DFT results

Q: What does LC-ωPBE-D3(BJ)/SMD//B3LYP-D4 give for H3PO4-facilitated water attack on cluster-modeled SiCN (Si(CH3)3-NHSiH3) with Si-N bond rupture in an aqueous medium (3 extra explicit H2O, [etchant] = 1 M, associative alternative to the lowest pathway found) (remark: this method missed its lab check; ωB97M-V's Si-N barriers are far below those from measured etch rates)?
A: The overall free-energy barrier ΔG‡ (25 °C, largest climb from the reactants or any earlier minimum) is 50.0 kJ mol⁻¹.

Task: estimate the harmonic transition-state theory on rev-vdW-DF2 result for the reaction CH3CO* → CH3* + CO* on Rh(111) (remark: this method missed its lab check on barriers).
Answer: log10 of the forward rate coefficient in s⁻¹ at 200 °C 1.8, log10 of the forward rate coefficient in s⁻¹ at 300 °C 3.7, log10 of the forward rate coefficient in s⁻¹ at 400 °C 5.0 and log10 of the backward rate constant in site⁻¹ s⁻¹ at 300 °C and unit coverages -1.4

Task: estimate the PBEsol ΔSCF on r2SCAN geometries result for F on the O site in α-quartz SiO2 (charge -1, atom: O with 2 Si at 1.59 to 1.74 Å, 2.4 Å from the defect) (remark: such values missed their lab check).
Answer: O 1s core-level binding energy shift from the defect-free crystal -2.15 eV

Task: estimate the DFT-PBEsol result for the Sn interstitial in HfSiO4 [#141] (lowest-energy state along the hop path) (remark: a rival form or path lies close; not checked against measurements).
Answer: relaxation volume of the defect with charge +4, electron chemical potential at the VBM 18.4 Å3 and relaxation volume in charge state +4 with the Fermi level at the conduction band minimum 33.0 Å3

Q: What does harmonic transition-state theory on rev-vdW-DF2 give for the surface reaction CCHCHCHC_ads → CHCHCHC_ads + C_ads over Ir(111) (remark: this method missed its lab check on barriers)?
A: The log10 of the forward rate coefficient in s⁻¹ at 200 °C is -4.9, the log10 of the forward rate coefficient in s⁻¹ at 300 °C is -1.9, the log10 of the forward rate coefficient in s⁻¹ at 400 °C is 0.2 and the log10 of the backward rate constant in site⁻¹ s⁻¹ at 300 °C and unit coverages is 3.6.

Q: What does binary-encounter-Bethe (BEB) theory on Hartree-Fock orbitals with an ωB97M-V threshold give for gaseous IrOF2 (name: difluorooxoiridium) (remark: not checked against measurements; Hartree-Fock's electronic state may differ from DFT's)?
A: The ⟨σ_ion v⟩ for Maxwellian electrons at kT_e = 2 eV is 4.9e-17 m³/s, the ⟨σ_ion v⟩ for Maxwellian electrons at kT_e = 3 eV is 5.5e-16 m³/s, the ⟨σ_ion v⟩ for Maxwellian electrons at kT_e = 5 eV is 4.9e-15 m³/s and the ⟨σ_ion v⟩ for Maxwellian electrons at kT_e = 10 eV is 3.4e-14 m³/s.

Q: What does r2SCAN+rVV10 give for the etch step (*Si)GeF3 + *Si-F → *Si + *Si + GeF4(g) (GeF4 leaving, with a neighbour's F; once the site has reacted with 2 F2; Ge in place of the reacting Si atom) on Si(100)-(2×1), with one F on each dimer atom (1.18 nm² cell) (remark: not checked against measurements)?
A: The reaction energy to the adsorbed products, before desorption is 2.00 eV.

Task: estimate the DD-r2SCAN result for Os on the Si site in β-Si3N4 (spin magnetic moments of 1 and 0 μB in charge states -5 and -6, respectively) (remark: an unsure charge correction).
Answer: (5−/6−) thermodynamic transition level above the valence band edge 6.04 eV and (5−/6−) thermodynamic transition level below the conduction band edge 0.91 eV

Task: estimate the optB88-vdW//rev-vdW-DF2 result for the reaction Al(CH3CH(CH2)CH3)(EtCp)* → Al(CH3CH(CH2)CH3)* + (EtCp)* on Al/Ni-terminated NiAl(110) (remark: the same calculation in rev-vdW-DF2 missed its lab check).
Answer: ETS − EIS, with the adsorbed reactant as initial state 0.53 eV

Q: What does RPBE//rev-vdW-DF2 give for the reaction MoCp2* → Mo(cyclo[CCHCHCHCH])(Cp)* + H* on Mo(111) (remark: this method puts whole depositions too far uphill)?
A: The reaction energy with each species adsorbed separately is -0.20 eV.

Q: What does DFT (r2SCAN) give for a freestanding nanowire (growth direction [2-1-10], diameter 1.53 nm) of Os [#194] (36-atom repeat unit, axial transport at 300 K, atomic-sphere projection)?
A: The relative contribution of under-coordinated atoms to the ballistic conductance is 61.0 %.

Task: estimate the DFT (r2SCAN) result for the Σ5 (210)[001] symmetric tilt grain boundary in L1_2-type Al3Sc doped with interstitial boron (solute coverage of 2.68 nm⁻²) (remark: the solute changed the boundary's structure).
Answer: shortest B–Al interatomic distance 2.21 Å, shortest B–Sc interatomic distance 2.52 Å and expansion normal to the boundary relative to the clean boundary 0.04 Å

Task: estimate the r2SCAN+rVV10 result for a rutile (100) TiO2/HfO2 SL (m = 1 and n = 3 cation layers, stress σ = 0, P2) (remark: not checked against measurements).
Answer: VBM O fraction 0.99, CBM Ti fraction 0.79, CBM Hf fraction 0.11 and CBM O fraction 0.10

Q: What does ωB97X-D3(BJ) give for gaseous WCl5(NCMe)⁺ (singlet, cation of: (acetonitrile)pentachlorotungsten)?
A: The ZPE correction is 1.502 eV.

Task: estimate the rev-vdW-DF2 result for the reaction CHCHCHCHCCHC* → CHCCHCHCCHC* + H* on Ru(10-11) (remark: this method missed its lab check; close to its periodic image, so may depend on the cell's size).
Answer: ETS − EIS, with the adsorbed reactant as initial state 0.28 eV

Q: What does ωB97X-D3(BJ) give for gaseous Mo(PhEt)(CO) (name: carbonyl(ethylbenzene)molybdenum)?
A: The length of the shortest bond between central Mo and ligand C is 1.991 Å, the maximum Mo–C distance (central atom to ligand) is 2.267 Å and the C-Mo-PhEt angle is 124 degrees.